First-principles data

formula, system, functional, quadrupole coupling eQVzz/h of ¹⁴N [MHz], net spin on the atom (in its Voronoi cell) [electrons]
hexagonal gallium nitride, "Ca–Sn complex (Ca_Ga–Sn_Ga), charge +1, spin 1/2, about C1 symmetry, nucleus: N with 4 Ga at 1.92 to 1.96 Å, 2.87 Å from the atom with the most spin", r²SCAN on HSE06 geometries, 0.28, 0.068
wurtzite aluminum nitride, "Hf–vacancy complex (Hf_Al–V_Al), charge -1, spin 1/2, about C1 symmetry, nucleus: N with 4 Al at 1.88 to 1.90 Å, 2.89 Å from the atom with the most spin", r²SCAN on HSE06 geometries, -0.05, 0.035